According to r2SCAN on r2SCAN+rVV10 geometries, an Al atom (bonded to 3 C, and to Ge of the surface) of intact adsorbed AlEt3 on clean Ge(100)-p(2×2) with buckled dimers (θ = 0.78 nm⁻²) (remark: at best metastable, as a reacted form is lower) has a Bader charge of Al (ground state) of 2.21 e, a Bader charge of Al (with the core hole, counting its charge) of 1.97 e and an adsorbate's gain of Bader electrons with the core hole (which overstates the charge transfer) of 0.57.
At the r2SCAN on r2SCAN+rVV10 geometries level, an Al atom (bonded to 3 N, and to 3 Mo of the surface) of intact adsorbed Al(NMe2)3 on Mo(110) (clean surface) (θ = 0.89 nm⁻²) shows a Bader charge of Al (ground state) of 2.09 e, a Bader charge of Al (with the core hole, counting its charge) of 1.68 e and an adsorbate's gain of Bader electrons with the core hole (which overstates the charge transfer) of 1.19.
At the r2SCAN level, the Ta–Al complex (Ta<sub>Zr</sub>–Al<sub>Zr</sub>) in baddeleyite (ZrO<sub>2</sub>) (charge 0, atom: Al with 6 O at 1.86 to 2.09 Å, part of the defect) shows a Bader charge of Al (ground state) of 2.52 e.
According to r2SCAN, Al on Hf's site next to La on Hf's site in monoclinic HfO2 (space group P21/c) (charge -2, atom: Al with 6 O at 1.83 to 2.15 Å, part of the defect) has a Bader charge of Al (ground state) of 2.52 e.
According to r2SCAN on r2SCAN+rVV10 geometries, a surface Al atom (bonded to 3 O, and to Cl of the adsorbate; 0.3 Å above the adsorbate-free surface's top heavy atom) beside intact adsorbed WOCl4 on bare α-Al2O3(0001) (coverage 0.73 per nm²) (remark: partly dissociated, with a bond stretched by over 18%; at best metastable, as a reacted form is lower; a bond of the surface opens) has a Bader charge of Al (ground state) of 2.46 e and a Bader charge of Al (with the core hole, counting its charge) of 2.84 e.
At the r2SCAN on r2SCAN+rVV10 geometries level, an Al atom (bonded to 3 C, and to 3 W of the surface) of intact adsorbed AlMe3 on bare W(110) (coverage 0.88 per nm²) (remark: at best metastable, as a reacted form is lower) shows a Bader charge of Al (ground state) of 2.20 e, a Bader charge of Al (with the core hole, counting its charge) of 1.52 e and an adsorbate's gain of Bader electrons with the core hole (which overstates the charge transfer) of 1.29.
According to r2SCAN on r2SCAN+rVV10 geometries, a surface Al atom (bonded to 9 Al, and to Cl of the adsorbate; 0.2 Å above the adsorbate-free surface's top heavy atom) beside reacted SiHCl3 (split into Cl2HSi (on Al) and Cl (on Al)) on Al(111) (clean surface) (θ = 0.91 nm⁻²) (remark: other products may be lower) has a Bader charge of Al (ground state) of 0.34 e and a Bader charge of Al (with the core hole, counting its charge) of -0.95 e.
At the r2SCAN level, TaAl<sub>3</sub> (space group #139) (Al3Ti-type structure) shows a Bader charge of Al (on the site beside 8 Al and 4 Ta) of 0.43 e.
At the r2SCAN level, aluminum interstitial in amorphous GeSe (q = +1 e, averaged over the simulation cells) (remark: a learned potential made the glass) shows a Bader charge of Al (at the transition state of migration) of 2.04 e, a net spin moment (at the transition state of migration) of 0.0 μB, a distance from Al to its nearest atom (at the transition state of migration) of 2.32 Å and a strain energy of the glass (at the transition state of migration) of 2.55 eV.
At the r2SCAN level, Ni incorporated on the Al sublattice (Ni<sub>Al</sub>) in rhombohedral LaAlO<sub>3</sub> (space group #167) (charge +1, atom: Al with 6 O at 1.87 to 1.98 Å, 3.8 Å from the defect) shows a Bader charge of Al (ground state) of 2.52 e and a change in the Bader charge of Al (from the perfect crystal) of 0.00 e.
At the r2SCAN level, the vacancy–Al complex (V<sub>S</sub>–Al<sub>Zn</sub>) in zincblende ZnS (space group #216) (charge -1, atom: Al with 3 S at 2.32 to 2.43 Å and 1 Zn at 2.49 Å, part of the defect) shows a Bader charge of Al (ground state) of 1.79 e.
According to r2SCAN, Al interstitial migration in RuSi (space group #221) has a Bader charge of Al (at the transition state) of 2.11 e, a magnetic moment of Al (at the transition state) of 0 μB, a relaxation volume (at the transition state) of 26.6 Å³, a shortest Al-Si distance (at the transition state) of 2.16 Å and a shortest Al-Ru distance (at the transition state) of 2.21 Å.
At the r2SCAN level, the Y–B complex (Y<sub>Al</sub>–B<sub>Al</sub>) in AlN (net charge 0 e) shows a Bader charge of Al (one atom 3.3 Å from the defect's centre) of 2.40 e, a Bader charge of N (one atom 3.5 Å from the defect's centre) of -2.31 e, a Bader charge of Al (mean over 2 atoms 3.8 Å from the defect's centre) of 2.40 e and a Bader charge of Al (one atom 4.2 Å from the defect's centre) of 2.40 e.
According to r2SCAN, Al diffusing by the vacancy mechanism in TiSi<sub>2</sub> (space group #63) (substituting for Si, with an Si vacancy partner, cell setting a < c < b) has a Bader charge of Al (at the transition state) of 1.16 e, a magnetic moment of Al (at the transition state) of 0 μB, a relaxation volume (at the transition state) of -2.7 Å³, a shortest Al-Si distance (at the transition state) of 2.51 Å and a shortest Al-Ti distance (at the transition state) of 2.69 Å.
According to r2SCAN, the Y–Al complex (Y<sub>Ti</sub>–Al<sub>Ti</sub>) in anatase TiO<sub>2</sub> (charge -2, atom: Al with 6 O at 1.85 to 1.94 Å, part of the defect) has a Bader charge of Al (ground state) of 2.52 e.
According to r2SCAN on r2SCAN+rVV10 geometries, an Al atom (bonded to 3 Cl, and to N of the surface) of intact adsorbed AlCl3 on amorphous Si3N4 with 4.3 F and 4.3 NH per nm² (coverage 0.86 per nm²) (remark: one small patch, and a learned potential made the glass; the surface is metastable, as it has a lower form) has a Bader charge of Al (ground state) of 2.39 e, a Bader charge of Al (with the core hole, counting its charge) of 2.60 e and an adsorbate's gain of Bader electrons with the core hole (which overstates the charge transfer) of 0.19.
At the r2SCAN level, cleavage through a sheet of Al on Cu sites in the (111) plane of Cu (space group #225) (Al coverage 6.03 atoms nm⁻² or 1 per 3 primitive 1×1 cells of the plane, no net cell charge, cut through a 2.06 Å interlayer gap, Al embedded in the bulk before separation) shows a Bader charge of Al of 1.69 e and a shortest Al-Cu distance of 2.527 Å.